## (010)-oriented GeNiV surface [P21/m], 4.0 Å film
r2SCAN results
work function φ: 4.65 eV